Q: What does optB88-vdW give for tetragonal GaMn<sub>3</sub> (+2% [001] uniaxial strain, lateral dimensions fixed)?
A: The net spin moment is 0.45 μB per atom.
As measured, unstrained GaMn3 (D0_22, I4/mmm) has a saturation moment per atom of 0.1 μB.

Q: What does OFR2 give for VZr<sub>2</sub>Ti in No. 216 (remark: doubtful)?
A: The net spin moment is 0.17 μB per atom.

Q: What does HSE06 hybrid DFT give for CoRh2Zn in P4/mmm?
A: The net spin moment is 0.94 μB per atom.

Q: What does DFT (PBEsol) give for MnFe3Ni2Ge2 in Fmmm?
A: The net spin moment is 1.14 μB per atom.

Q: What does WC give for PdFeZr<sub>4</sub> in No. 123?
A: The net spin moment is 0.14 μB per atom.

Task: estimate the PBEsol+SOC result for Na2CrOCl5 in Cm.
Answer: net spin moment 0.11 μB per atom

Task: estimate the optB88-vdW result for Ga<sub>2</sub>FeS<sub>4</sub> in No. 111 (in the FeGa<sub>2</sub>Se<sub>4</sub> lattice).
Answer: net spin moment 0.57 μB per atom

Task: estimate the r2SCAN meta-GGA result for MoCs<sub>2</sub>Cl<sub>4</sub>Br<sub>2</sub> in No. 139.
Answer: net spin moment 0.22 μB per atom